First-principles data

Formula & Symmetry & Case & Method & Result \\
\hline
HZO & P$\bar{1}$, #2 & substitutional Au on the Hf site (AuHf), an ordered alloy & r²SCAN & Bader charge of the Au atom in charge state +1 1.72 e; Bader charge of the Au atom in charge state -1 1.24 e; Bader charge of the Au atom in charge state -2 0.93 e; Bader charge of the Au atom in charge state -3 0.41 e \\
cubic indium oxide & - & interstitial Au (Au$_{i}$) & r²SCAN & Bader charge of the Au atom in charge state +4 1.14 e; Bader charge of the Au atom in charge state +2 0.62 e; Bader charge of the Au atom in charge state +1 0.37 e \\
h-boron nitride & P6$_3$/mmc, #194 & substitutional Au on the B site (AuB) & r2SCAN+rVV10 & Bader charge of the Au atom in charge state +1 0.89 e; Bader charge of the Au atom in charge state 0 0.67 e; Bader charge of the Au atom in charge state -1 0.50 e; Bader charge of the Au atom in charge state -2 0.35 e \\